First-principles data

Mo (Im-3m), free-standing 3 nm thick (111) film, 33 atomic layers, 300 K, current along [1-21]
functional: RPBE on rescaled r²SCAN geometries
remark: not checked against measurements
ballistic conductance per unit width: 19.4 G₀/nm
Sharvin conductance per unit area: 0.497 ×10¹⁵ S/m²
ballistic G/A as a fraction of the bulk value: 0.410
bulk-normalized conductivity (CRTA, same τ as bulk): 0.193

CoSi2 (Fm-3m), free-standing 4.91 nm thick (111) film, 48 atomic layers, both faces Si-terminated and cut 0.77 Å above the next Co layer, 300 K, current along [1-21]
functional: PBEsol on rescaled r²SCAN geometries
remark: not checked against measurements
ballistic conductance per width G/W at -0.2 eV relative to the Fermi level: 51.6 G₀/nm
ballistic conductance per width G/W at -0.1 eV relative to the Fermi level: 49.2 G₀/nm
ballistic conductance per width G/W at +0.1 eV relative to the Fermi level: 45.0 G₀/nm
ballistic conductance per width G/W at +0.2 eV relative to the Fermi level: 42.4 G₀/nm

nickel monoaluminide (Pm-3m), free-standing (111) nanofilm (thickness 1.07 nm), 13 atomic layers, Al-terminated on both sides, ordered O adlayer of 7.1 atoms/nm² on the top surface, T = 300 K, transport along [1-21]
functional: r2SCAN
remark: not checked against measurements
ballistic conductance per unit width: 6.79 G₀/nm
Sharvin conductance per unit area: 0.490 ×10¹⁵ S/m²
ballistic G/A as a fraction of the bulk value: 0.468
bulk-normalized conductivity (CRTA, same τ as bulk): 0.382
G_bal/G_bal,clean along the same crystal direction: 0.722

dimolybdenum nitride (I41/amd), free-standing (001) nanofilm (thickness 0.79 nm), 12 atomic layers, 300 K, current along the less conductive in-plane <100> axis
functional: PBEsol on rescaled r²SCAN geometries
remark: not checked against measurements
ballistic conductance per unit width: 3.96 G₀/nm
Sharvin conductance per unit area: 0.390 ×10¹⁵ S/m²
ballistic G/A as a fraction of the bulk value: 0.409
bulk-normalized conductivity (CRTA, same τ as bulk): 0.279

tungsten (Im-3m), free-standing (110) nanofilm (thickness 0.45 nm), 2-monolayer film, J ∥ [001], 300 K
functional: PBEsol on rescaled r²SCAN geometries
remark: not checked against measurements
ballistic conductance per unit width: 9.67 G₀/nm
Sharvin conductance per unit area: 1.68 ×10¹⁵ S/m²
ballistic G/A as a fraction of the bulk value: 1.70
bulk-normalized conductivity (CRTA, same τ as bulk): 1.20

iridium (Fm-3m), free-standing (100) nanofilm (thickness 1.35 nm), 7-monolayer film, J ∥ [001], 300 K
functional: PBEsol on rescaled r²SCAN geometries
remark: not checked against measurements
ballistic conductance per width G/W at -0.2 eV relative to the Fermi level: 31.6 G₀/nm
ballistic conductance per width G/W at -0.1 eV relative to the Fermi level: 31.2 G₀/nm
ballistic conductance per width G/W at +0.1 eV relative to the Fermi level: 30.9 G₀/nm
ballistic conductance per width G/W at +0.2 eV relative to the Fermi level: 31.9 G₀/nm

scandium trialuminide (Pm-3m), free-standing (100) nanofilm (thickness 1.02 nm), 5 atomic layers, Al-terminated on both sides, ordered Cl adlayer of 6 atoms/nm² on the top surface, T = 300 K, transport along [010]
functional: r2SCAN
remark: not checked against measurements
ballistic conductance per width G/W at -0.2 eV relative to the Fermi level: 6.03 G₀/nm
ballistic conductance per width G/W at -0.1 eV relative to the Fermi level: 5.47 G₀/nm
ballistic conductance per width G/W at +0.1 eV relative to the Fermi level: 6.38 G₀/nm
ballistic conductance per width G/W at +0.2 eV relative to the Fermi level: 7.08 G₀/nm

niobium metal (Im-3m), free-standing (111) nanofilm (thickness 0.48 nm), 5-monolayer film, J ∥ [10-1], 300 K
functional: PBEsol on rescaled r²SCAN geometries
remark: not checked against measurements
ballistic conductance per unit width: 4.06 G₀/nm
Sharvin conductance per unit area: 0.663 ×10¹⁵ S/m²
ballistic G/A as a fraction of the bulk value: 0.347
bulk-normalized conductivity (CRTA, same τ as bulk): 0.196

titanium monosilicide (Pnma), free-standing (100) nanofilm (thickness 0.33 nm), 4-atomic-layer slab, both surfaces Ti-terminated, unrelaxed spacing of 0.86 Å to the subsurface Si layer, T = 300 K, transport along [001]
functional: PBEsol on rescaled r²SCAN geometries
remark: not checked against measurements; very sensitive to the Fermi level
ballistic conductance per width G/W at -0.2 eV relative to the Fermi level: 3.04 G₀/nm
ballistic conductance per width G/W at -0.1 eV relative to the Fermi level: 1.93 G₀/nm
ballistic conductance per width G/W at +0.1 eV relative to the Fermi level: 1.40 G₀/nm
ballistic conductance per width G/W at +0.2 eV relative to the Fermi level: 3.56 G₀/nm

tantalum phosphide (I41md), free-standing (001) nanofilm (thickness 2.28 nm), 16-atomic-layer slab, asymmetrically terminated, topmost layer Ta, 300 K, J ∥ lower-σ in-plane <100> axis
functional: PBEsol + non-self-consistent spin-orbit coupling on rescaled r²SCAN geometries
remark: not checked against measurements; functionals differ widely on its moments
ballistic conductance per unit width: 8.30 G₀/nm
Sharvin conductance per unit area: 0.284 ×10¹⁵ S/m²
ballistic G/A as a fraction of the bulk value: 7.94
bulk-normalized conductivity (CRTA, same τ as bulk): 6.19

nickel disilicide (Fm-3m), free-standing (111) nanofilm (thickness 1.86 nm), 18-atomic-layer slab, both surfaces Si-terminated, unrelaxed spacing of 0.78 Å to the subsurface Ni layer, T = 300 K, transport along [1-21]
functional: PBEsol on rescaled r²SCAN geometries
remark: not checked against measurements
ballistic conductance per width G/W at -0.2 eV relative to the Fermi level: 10.7 G₀/nm
ballistic conductance per width G/W at -0.1 eV relative to the Fermi level: 12.0 G₀/nm
ballistic conductance per width G/W at +0.1 eV relative to the Fermi level: 13.0 G₀/nm
ballistic conductance per width G/W at +0.2 eV relative to the Fermi level: 13.6 G₀/nm

rhodium metal (Fm-3m), free-standing (110) nanofilm (thickness 0.67 nm), slab of 5 atomic layers, ordered H adlayer (9.8 atoms/nm²) on the top surface, 300 K, transport along [001]
functional: PBEsol on rescaled r²SCAN geometries
remark: not checked against measurements; functionals differ widely on its moments
ballistic conductance per width G/W at -0.2 eV relative to the Fermi level: 9.48 G₀/nm
ballistic conductance per width G/W at -0.1 eV relative to the Fermi level: 9.04 G₀/nm
ballistic conductance per width G/W at +0.1 eV relative to the Fermi level: 12.0 G₀/nm
ballistic conductance per width G/W at +0.2 eV relative to the Fermi level: 12.7 G₀/nm

titanium mononitride (Fm-3m), free-standing (100) nanofilm (thickness 1.91 nm), 9-monolayer film, J ∥ [001], 300 K
functional: RPBE on rescaled r²SCAN geometries
remark: not checked against measurements
ballistic conductance per width G/W at -0.2 eV relative to the Fermi level: 24.5 G₀/nm
ballistic conductance per width G/W at -0.1 eV relative to the Fermi level: 26.1 G₀/nm
ballistic conductance per width G/W at +0.1 eV relative to the Fermi level: 27.1 G₀/nm
ballistic conductance per width G/W at +0.2 eV relative to the Fermi level: 28.6 G₀/nm

niobium arsenide (I41md), free-standing (001) nanofilm (thickness 1.18 nm), asymmetric slab of 8 atomic layers, ordered H adlayer (8.3 atoms/nm²) on the Nb-terminated top surface, 300 K, transport along the higher-conductivity in-plane <100> direction
functional: PBEsol on rescaled r²SCAN geometries
remark: not checked against measurements; functionals differ widely on its moments
ballistic conductance per width G/W at -0.2 eV relative to the Fermi level: 7.41 G₀/nm
ballistic conductance per width G/W at -0.1 eV relative to the Fermi level: 8.48 G₀/nm
ballistic conductance per width G/W at +0.1 eV relative to the Fermi level: 5.40 G₀/nm
ballistic conductance per width G/W at +0.2 eV relative to the Fermi level: 3.20 G₀/nm

RuAl (Pm-3m), free-standing 0.78 nm thick (111) film, 9 atomic layers, both faces Al-terminated, with 6.5 N atoms/nm² adsorbed in an ordered layer on the top face, 300 K, current along [1-21]
functional: PBEsol on rescaled r²SCAN geometries
remark: not checked against measurements
ballistic conductance per width G/W at -0.2 eV relative to the Fermi level: 5.90 G₀/nm
ballistic conductance per width G/W at -0.1 eV relative to the Fermi level: 5.08 G₀/nm
ballistic conductance per width G/W at +0.1 eV relative to the Fermi level: 4.02 G₀/nm
ballistic conductance per width G/W at +0.2 eV relative to the Fermi level: 4.35 G₀/nm

ruthenium metal (P63/mmc), free-standing (10-10) nanofilm (thickness 0.7 nm), 6-atomic-layer slab, Ru termination on both sides, each cut 0.78 Å above the adjacent layer, 300 K, current ∥ [0001]
functional: RPBE on rescaled r²SCAN geometries
remark: not checked against measurements; functionals differ widely on its moments
ballistic conductance per unit width: 12.2 G₀/nm
Sharvin conductance per unit area: 1.33 ×10¹⁵ S/m²
ballistic G/A as a fraction of the bulk value: 0.807
bulk-normalized conductivity (CRTA, same τ as bulk): 0.384
ratio of majority-spin to total ballistic conductance: 50 %

molybdenum disilicide (I4/mmm), free-standing (110) nanofilm (thickness 1.13 nm), 5-monolayer film, J ∥ [1-10], 300 K
functional: r2SCAN
remark: not checked against measurements
ballistic conductance per width G/W at -0.2 eV relative to the Fermi level: 4.26 G₀/nm
ballistic conductance per width G/W at -0.1 eV relative to the Fermi level: 4.65 G₀/nm
ballistic conductance per width G/W at +0.1 eV relative to the Fermi level: 6.25 G₀/nm
ballistic conductance per width G/W at +0.2 eV relative to the Fermi level: 7.86 G₀/nm

nickel monosilicide (Pnma), free-standing (100) nanofilm (thickness 0.77 nm), 12 atomic layers, Si termination top and bottom, bulk-truncated d12(Si–Ni) = 0.87 Å, ordered N adatoms (5.4 nm⁻²) on the top face only, 300 K, I ∥ [010]
functional: r2SCAN
remark: not checked against measurements; partly reconstructed from the ideal cut
ballistic conductance per unit width: 5.97 G₀/nm
Sharvin conductance per unit area: 0.602 ×10¹⁵ S/m²
ballistic G/A as a fraction of the bulk value: 1.06
bulk-normalized conductivity (CRTA, same τ as bulk): 0.767
G_bal/G_bal,clean along the same crystal direction: 0.921

osmium (P63/mmc), free-standing (11-20) nanofilm (thickness 1.78 nm), 13-monolayer film, J ∥ [0001], 300 K
functional: PBEsol + non-self-consistent spin-orbit coupling on rescaled r²SCAN geometries
remark: not checked against measurements; the relaxation wasn't fully converged; functionals differ widely on its moments
ballistic conductance per width G/W at -0.2 eV relative to the Fermi level: 17.5 G₀/nm
ballistic conductance per width G/W at -0.1 eV relative to the Fermi level: 17.7 G₀/nm
ballistic conductance per width G/W at +0.1 eV relative to the Fermi level: 17.9 G₀/nm
ballistic conductance per width G/W at +0.2 eV relative to the Fermi level: 17.7 G₀/nm

rhodium aluminide (Pm-3m), free-standing (100) nanofilm (thickness 1.04 nm), 7-atomic-layer slab, Al termination on both surfaces, 300 K, current ∥ [011]
functional: PBEsol + non-self-consistent spin-orbit coupling on rescaled r²SCAN geometries
remark: not checked against measurements; the relaxation wasn't fully converged; functionals differ widely on its moments; run without spin, though it may be magnetic
ballistic conductance per unit width: 9.95 G₀/nm
Sharvin conductance per unit area: 0.741 ×10¹⁵ S/m²
ballistic G/A as a fraction of the bulk value: 1.76
bulk-normalized conductivity (CRTA, same τ as bulk): 0.949

tantalum mononitride (P-6m2), free-standing (0001) nanofilm (thickness 2.16 nm), 15-atomic-layer slab, Ta termination on both surfaces, 300 K, current ∥ [11-20]
functional: r2SCAN
remark: not checked against measurements; magnetic here, unlike the bulk, perhaps spuriously; functionals differ widely on its moments; another spin state competes
ballistic conductance per unit width: 6.89 G₀/nm
Sharvin conductance per unit area: 0.247 ×10¹⁵ S/m²
ballistic G/A as a fraction of the bulk value: 6.90
bulk-normalized conductivity (CRTA, same τ as bulk): 6.84
ratio of majority-spin to total ballistic conductance: 19 %

AlIr (Pm-3m), free-standing (100) nanofilm (thickness 0.45 nm), 3-atomic-layer slab, Al termination on both surfaces, 300 K, current ∥ [010]
functional: PBEsol + non-self-consistent spin-orbit coupling on rescaled r²SCAN geometries
remark: not checked against measurements
ballistic conductance per width G/W at -0.2 eV relative to the Fermi level: 4.66 G₀/nm
ballistic conductance per width G/W at -0.1 eV relative to the Fermi level: 5.28 G₀/nm
ballistic conductance per width G/W at +0.1 eV relative to the Fermi level: 6.10 G₀/nm
ballistic conductance per width G/W at +0.2 eV relative to the Fermi level: 5.88 G₀/nm

molybdenum phosphide (P-6m2), free-standing (0001) nanofilm (thickness 0.48 nm), 3-atomic-layer slab, Mo termination on both surfaces, 300 K, current ∥ [11-20]
functional: RPBE on rescaled r²SCAN geometries
remark: not checked against measurements
ballistic conductance per unit width: 7.58 G₀/nm
Sharvin conductance per unit area: 1.22 ×10¹⁵ S/m²
ballistic G/A as a fraction of the bulk value: 2.03
bulk-normalized conductivity (CRTA, same τ as bulk): 1.59

platinum silicide (Pnma), free-standing (001) nanofilm (thickness 1.19 nm), 16-atomic-layer slab, both surfaces Si-terminated, unrelaxed spacing of 0.66 Å to the subsurface Pt layer, T = 300 K, transport along [100]
functional: r2SCAN
remark: not checked against measurements
ballistic conductance per unit width: 4.17 G₀/nm
Sharvin conductance per unit area: 0.271 ×10¹⁵ S/m²
ballistic G/A as a fraction of the bulk value: 0.594
bulk-normalized conductivity (CRTA, same τ as bulk): 0.439